First-principles data

formula & case & method & remark & switching barrier [meV per 5-atom cell] \\
\hline
monolayer of In2Se3 based on the α-In2Se3 structure & +2% equibiaxial strain, uniform 180° polarization switching, no cell relaxation & DFT-LDA & not checked against measurements & 57.33 \\
1L-In2S3 (α-In2Se3 type) & -4% equibiaxial strain, uniform 180° polarization switching, no cell relaxation & DFT-LDA & not checked against measurements & 6.66 \\
1L-Ga2S3 (α-In2Se3 type) & -2% equibiaxial strain, uniform 180° polarization switching, no cell relaxation & DFT-LDA & not checked against measurements & 92.71 \\
1L-Ga2Se3 (α-In2Se3 type) & +4% equibiaxial strain, uniform 180° polarization switching, no cell relaxation & DFT-LDA & not checked against measurements & 47.67 \\